Simulation summary

We ran LAK with a full core hole on r²SCAN geometries on an O atom (neighbours Zn at 1.86 Å (which has 3 O), In at 2.04 Å (5 O), In at 2.10 Å (5 O); 3.3 Å from the defect) at an O vacancy (charge +2; the missing O was bonded to 2 In and 1 Ga; nearest metals In at 2.3 Å, Ga at 2.9 Å, In at 3.0 Å, Ga at 3.7 Å and Ga at 3.8 Å) in amorphous form of InGaZnO4 (1 eV broadening, energy scale calibrated to ZnO's measured peak) (remark: such values missed their lab check; a learned potential made the glass) and found that its O K-edge absorption onset at a cross section of 0.25 Mb is 531.09 eV, its center of mass of the O K-edge XAS spectrum between 528 and 548 eV is 538.16 eV, its position of the 1st of 3 absorption peaks at the O K edge is 532.3 eV, its O K-edge photoabsorption peak location (no. 2 of 3) is 535.5 eV and its photon energy at the 3rd of 3 O K-edge absorption maxima is 539.1 eV.
When the reaction Al(CH3)Cl2* → Al(CH3)Cl* + Cl* on Ru(0001) is calculated with harmonic transition-state theory on rev-vdW-DF2 (remark: this method missed its lab check on barriers; the path may not begin at the reactant's pose; no saddle, as the path falls straight to the products), the log10 of the reverse rate constant in s⁻¹ at 300 °C, per site at unit coverages is 10.1 and the log10 of the fraction of gas-phase collisions with the surface that lead to reaction at 300 °C is 0.0.